amorphous In-Zn oxide (In:Zn = 5:1), In atom (bonded to 6 O; 3.89 Å from the defect) at an O vacancy holding two H (charge 0; as two H on metals; the missing O was bonded to 4 In and 1 Zn; nearest metals Zn at 1.7 Å, In at 2.4 Å, In at 2.6 Å, In at 2.7 Å and In at 2.7 Å) / r2SCAN (remark: not checked against measurements; a learned potential made the glass; with the core hole its sign may differ) / In 1s binding energy shift in the initial-state approximation, relative to the In mean in the pristine film 0.14 eV / initial-state indium 1s core-electron binding energy minus that of the same atom without the defect 0.01 eV
amorphous InGaZnO4, O atom (bonded to 1 Ga and 2 Zn; 2.69 Å from the defect) at an O vacancy holding one H (charge +1; as H on metal; the missing O was bonded to 1 In, 1 Ga and 1 Zn; nearest metals Ga at 1.7 Å, Zn at 2.1 Å, In at 2.3 Å, Zn at 2.8 Å and Zn at 3.0 Å) / LAK on r2SCAN geometries (remark: such values missed their lab check; a learned potential made the glass) / ¹⁷O QCC (C_Q) 2.34 MHz
amorphous In–Mg mixed oxide, In:Mg = 5:1 in at.% / r2SCAN (remark: a learned potential made the glass; not checked against measurements) / mean mn* 0.211 m_0 / electronic dielectric constant ε∞ 4.36 / density 6.47 g/cm³
Al2 Pd1 in Fm-3m, (110) single crystal, transport along [1-10], fully diffuse surface scattering (p = 0) / r2SCAN + a Boltzmann size-effect model (remark: not checked against measurements; its bulk resistivity comes from a calculation that missed its lab check) / 295 K resistivity of a square nanowire, 5 nm × 5 nm cross-section 23.1 uOhm cm / 295 K resistivity of a square nanowire, 10 nm × 10 nm cross-section 14.4 uOhm cm / 295 K resistivity of a square nanowire, 20 nm × 20 nm cross-section 10.0 uOhm cm
oxygen interstitial defect in a-In-Zn-O, In/Zn = 1/5, at a site where it rests at charge 0 as a peroxide ion, with O bonded to In at 2.16 Å, In at 2.21 Å, and O bonded to Zn at 1.97 Å, Zn at 2.00 Å, Fermi level at the conduction band minimum, against ½O2 / DD-PBE0 (remark: a learned potential made the glass; not checked against measurements, and a related check on crystals missed; a single hole may be bound too weakly; one site in one model; a lower form of another sort isn't counted) / E_form, charge state -1 -0.08 eV
amorphous InGaZnO_x (In/Ga/Zn molar ratio 1/3/6), Ga atom (neighbours O at 1.87, 1.88 and 1.97 Å; nearest metal Ga at 2.63 Å; 1.12 Å from the defect) with the most spin in its sphere at an O vacancy (charge +1; the missing O was bonded to 2 Ga and 1 Zn; nearest metals Ga at 1.1 Å, Ga at 2.1 Å, Zn at 2.4 Å, Zn at 3.1 Å and Zn at 3.6 Å) / HSE06 on r2SCAN geometries (remark: a learned potential made the glass; this form is never the stable one in HSE06) / s-orbital spin population in the atom's PAW sphere 0.054 electrons / p contribution to the atom's net spin in its projector augmented-wave (PAW) sphere 0.088 electrons / d component of the site-projected spin magnetisation (PAW sphere) 0.021 electrons
a vacancy of S beside a vacancy of S across the layer in free-standing monolayer 1T-SnS2 / r2SCAN+rVV10 (remark: such values missed their lab check) / double donor level (2+/+) above Ev 0.33 eV / double donor level (2+/+) below Ec 1.62 eV / ε(+2/+1) vs. vacuum -6.78 eV / donor level (+/0) above Ev 0.96 eV / donor level (+/0) below Ec 0.99 eV / ε(+1/0) vs. vacuum -6.15 eV
6-atom Ag cluster on the Cu(100) surface, unreacted adsorbed state / PBEsol (remark: the same calculation in r2SCAN+rVV10 missed its lab check; a larger cell may hold a lower, longer shape) / energy of the heaped or upright form less the flat-lying form 0.69 eV
aqueous Si–Si hydrolysis of the silicon model cluster Si(SiH₃)₂(OH)–SiH₃, 1 further explicit water, in pure water, direct path with no adduct / ωB97M-V/C-PCM//B3LYP-D4 (remark: this method missed its lab check) / G_rel of the reactant complex (RC) at 25 °C, with the infinitely separated reactants set to zero 13.4 kJ/mol / Gibbs energy of the transition state relative to the separated reactants (Si-O forms, Si-Si breaks and H transfer, 25 °C) 133.8 kJ/mol / G_rel of the product complex (25 °C, reference: infinitely separated reactants) -73.0 kJ/mol
wurtzite GaN, fluorine-hydrogen pair (Fᵢ–Hᵢ), charge 0, Cs symmetry, local vibrational mode: the highest of 8, mainly a stretch of N-H / PBEsol at r2SCAN's lattice / harmonic vibrational wavenumber 3430 1/cm
monoclinic ZrO₂, vacancy-vacancy pair (VO–VO), charge -1, spin 1/2, on the O site with 4 Zr at a mean 2.21 Å and the O site with 4 Zr at a mean 2.21 Å, about Ci symmetry, nucleus: O with 3 Zr at 2.05 to 2.15 Å, 3.69 Å from the atom with the most spin, mean of 2 alike / r2SCAN on HSE06 geometries (remark: in a test radical the isotropic part was over 25% off the all-electron value) / a_iso(¹⁷O) -3.23 MHz / ¹⁷O anisotropic hfi parameter (A∥ − a)/2 -0.52 MHz
clean (110)-oriented RuAl surface, surface Ru atom (bonded to 6 Al and 4 Ru, and to C of the adsorbate; 0.1 Å above the adsorbate-free surface's top heavy atom; one of 2 alike) beside intact adsorbed thiophene, 1.00 nm⁻² coverage / r2SCAN ΔSCF on r2SCAN+rVV10 geometries (remark: its lab check passed, but had no case like this; at best metastable, as a reacted form is lower) / Ru 3d5/2 core-level shift with respect to the substrate line 0.16 eV / Ru 3d5/2 core-level shift excluding final-state screening, relative to the same line of the substrate 0.17 eV / final-state contribution to the Ru 3d5/2 core-level shift relative to the substrate peak -0.01 eV
Nb1 P1 in I4₁md, suspended 1.25 nm diameter [110]-oriented nanowire, wire stoichiometry Nb₁₈P₁₈, 36 atoms in the 1D unit cell / r2SCAN (remark: partly reconstructed from the ideal cut; magnetic here, unlike the bulk, perhaps spuriously; functionals differ widely on its moments; its moments gain little, and may vanish with more k-points) / DOS at EF 0.280 states/(eV atom)
amorphous form of Ga₂O₃, Ga atom (bonded to 5 O at 1.92 to 1.99 Å) (the higher in coupling of 2 such), sample 2, generated by quenching, no defect introduced / r2SCAN with semicore states (remark: such values missed their lab check; a learned potential made the glass) / ⁷¹Ga quadrupolar coupling constant C_Q -13.7 MHz
NH₂/NH-terminated amorphous Si₃N₄ (4.3 NH₂/nm², 4.3 NH/nm²), reaction [C7H5O2]* + MoO2Cl2 → Cl* + [C7H5O2]MoO2Cl at a full inhibitor layer of benzoic acid (bound by PhCOOH + NH2* → C7H5O2* + NH3; 4.3 per nm²), less one molecule per cell,, simulation cell cross-section 1.16 nm² / HSE06-D3(BJ)//r2SCAN+rVV10 (remark: not checked against measurements; its edge-sharing tetrahedra may be unusually reactive; one patch of a glass that a learned potential made; the slab has a lower form) / reaction energy between isolated reactants and isolated products 0.56 eV
extra H atom at an interstitial site near the amorphous HfO₂/amorphous InGaZn₄O₇ interface, 1.6 Å inside a-InGaZn₄O₇ from interface 2, coordinated by 1 O (q = +1) or by 1 Hf and 2 Zn (q = -1) / TASK (remark: one site in one model; one charge is only metastable; its depth differs with its charge; the same calculation in HSE06 missed its lab check) / +1/-1 CTL referenced to the VBM of amorphous InGaZn₄O₇ 2.96 eV